Q: What does r2SCAN+rVV10 give for tetragonal Ti5Si4 (001) grown on ε-Cu15Si4 (100)?
A: The interfacial work of separation is 3.48 J m-2, the shortest interatomic distance across the interface is 2.33 Å and the work function of the film minus that of the substrate is -1.08 eV.

Q: What does r2SCAN+rVV10 give for the RuO2 (101)–Au (111) interface?
A: The interfacial work of separation is 1.08 J m-2, the Wad (capped at 2γ_metal) is 1.08 J m-2, the contact angle θ is 97 deg and the vertical distance across the interface is 2.09 Å.

Q: What does r2SCAN+rVV10 give for γ-AgI (110) grown on tetragonal HgCdTe2 (100) [zincblende (110)], coincidence cell 2?
A: The interfacial work of separation is 0.55 J m-2, the shortest interatomic distance across the interface is 2.72 Å and the interface dipole is 0.47 eV.

Task: estimate the r2SCAN+rVV10 result for hexagonal TiSe (10-10) grown on monoclinic TiO (001).
Answer: interfacial work of separation 1.28 J m-2, shortest interatomic distance across the interface 2.02 Å and work function of the film minus that of the substrate 1.12 eV

Q: What does r2SCAN+rVV10 give for cubic Si (100) grown on cubic FeS2 (100)?
A: The interfacial work of separation is 1.59 J m-2, the shortest interatomic distance across the interface is 2.35 Å and the interface dipole is 0.00 eV.

Q: What does r2SCAN+rVV10 give for the ScPO4 (100)–Fe (110) interface (remark: this method failed a lab check: a work of adhesion's change between two substrates)?
A: The interfacial work of separation is 1.00 J m-2, the Wad (capped at 2γ_metal) is 1.00 J m-2 and the contact angle θ is 130 deg.

Q: What does r2SCAN+rVV10 give for rhombohedral LaAlO3 (11-20) grown on cubic CdSe (110)?
A: The interfacial work of separation is 0.74 J m-2, the shortest interatomic distance across the interface is 2.22 Å and the interface dipole is -0.41 eV.

Task: estimate the r2SCAN+rVV10 result for Ag(001) on SrVO3(110) (cubic perovskite structure).
Answer: interfacial work of separation 0.75 J m-2, Wad (capped at 2γ_metal) 0.75 J m-2, contact angle θ 115 deg and vertical distance across the interface 2.08 Å

Task: estimate the r2SCAN+rVV10 result for the Li-terminated LiAlO2 (101)–Al (111) interface (remark: this method failed a lab check: a work of adhesion's change between two substrates).
Answer: interfacial work of separation 0.82 J m-2, Wad (capped at 2γ_metal) 0.82 J m-2 and contact angle θ 102 deg

Q: What does r2SCAN+rVV10 give for bcc Ta (110) grown on wurtzite-derived Mg2PN3 (100) (remark: this method failed a lab check: work of separation)?
A: The interfacial work of separation is 1.76 J m-2.

Task: estimate the r2SCAN+rVV10 result for tetragonal Ga2AsP (001) [zincblende (100)] grown on tetragonal WO3 (001).
Answer: interfacial work of separation 0.85 J m-2, shortest interatomic distance across the interface 1.87 Å and interface dipole -1.71 eV

Task: estimate the r2SCAN+rVV10 result for P4/nmm NaMgAs(001) on F-43m ScPdSb(110).
Answer: interfacial work of separation 0.72 J m-2, shortest interatomic distance across the interface 2.76 Å and interface dipole -1.98 eV

Task: estimate the r2SCAN+rVV10 result for cubic Mg2Sn (111) grown on rhombohedral InSe (0001).
Answer: interfacial work of separation 0.41 J m-2, shortest interatomic distance across the interface 2.89 Å and interface dipole -1.11 eV

Q: What does r2SCAN+rVV10 give for trigonal CaI2 (0001) grown on hexagonal BN (0001)?
A: The interfacial work of separation is 0.23 J m-2, the shortest interatomic distance across the interface is 3.62 Å and the interface dipole is 0.11 eV.

Task: estimate the r2SCAN+rVV10 result for rhombohedral CuRhO2 (01-12) grown on tetragonal BaZrN2 (001).
Answer: interfacial work of separation 1.24 J m-2, shortest interatomic distance across the interface 2.26 Å and interface dipole 2.51 eV

Q: What does r2SCAN+rVV10 give for trigonal SrMg2N2 (0001) grown on hexagonal WSe2 (0001)?
A: The interfacial work of separation is 0.46 J m-2, the shortest interatomic distance across the interface is 2.89 Å and the interface dipole is -0.46 eV.